compound, symmetry, case, theory, remark, result
CaPtGa, P-6m2, "(11-20) surface, 6.4 Å film", HSE06 hybrid DFT, doubtful: it includes the strain energy of another functional's geometry, surface energy σ 1.1 J m⁻²
Hf4MoPd3, P4/mmm, "(110) surface, 11.5 Å film", HSE12s, -, electronic density of states near the Fermi level (within about 0.2 eV) 0.753 states/eV per atom
Ru5Co7, #187, -, PBEsol+DMFT, -, largest persistent d-electron local moment in the paramagnet 0.898 μ_B; largest instantaneous d-shell magnetic moment 1.683 μ_B
RhCo2Ni3Al6, Amm2, "neutral Rh-on-Co antisite (site 1 of 2), 24-atom cell", r2SCAN meta-GGA, -, electronic density of states near the Fermi level (within about 0.4 eV) 0.443 states/eV per atom
Ba8Rh3Ag, #166, "neutral Ba interstitial, 24 atoms per supercell", r2SCAN meta-GGA, -, electronic density of states near the Fermi level (within about 0.4 eV) 0.683 states/eV per atom
Pt2Ag, #164, "(11-20) face, t_film = 12.4 Å", r2SCAN+SOC, -, electronic density of states near the Fermi level (within about 0.2 eV) 1.011 states/eV per atom
YFe2Ga2C, #123, "Lu at the Y position, substituted fraction x = 1/4", r2SCAN meta-GGA, -, substitution energy E_sub 0.2 eV
MgHf2C, #166, "N at the C position, substituted fraction x = 1/13", DFT (PBEsol), -, substitution energy E_sub -1.7 eV
Zn8SSe7, #1, "neutral Se interstitial, 32 atoms per supercell", HSE06 hybrid DFT, -, calculated largest gap near EF 2.111 eV; calculated highest occupied to lowest unoccupied eigenvalue gap 2.111 eV
Zr6NO2, #58, "(001) face, t_film = 9.7 Å", r2SCAN meta-GGA, -, surface energy σ 1.8 J m⁻²
YScInN3, #59, "Sn at the In position, substituted fraction x = 1/8", DFT (PBEsol), -, substitution energy E_sub 0.7 eV
SrPbCu4O6, #12, -, MACE-MPA-0 (machine-learned potential), doubtful: the cell and its end members may not have kept one structure, "E_mix (ref. SrCu2O3 and PbCu2O3, both Cmmm) -2.709 meV per atom"